Calculated properties

| compound | case | theory | remark | result |
|---|---|---|---|---|
| CH₃O adsorbed on Ru(10-15) in the presence of 1.8 preadsorbed ethylbenzene molecules per nm² | 1.69 nm² cell, PhEt: ethylbenzene | optB88-vdW//rev-vdW-DF2 | the same calculation in rev-vdW-DF2 missed its lab check on clean surfaces | formation energy w.r.t. CH₄(g) + H₂O(g) + H₂(g) -0.03 eV |
| AlClF adsorbed on Al-terminated D023-ZrAl3(110) | - | optB88-vdW//rev-vdW-DF2 | the same calculation in rev-vdW-DF2 missed its lab check | reaction energy to form it from solid aluminum and gaseous HCl, HF and H₂ -3.87 eV |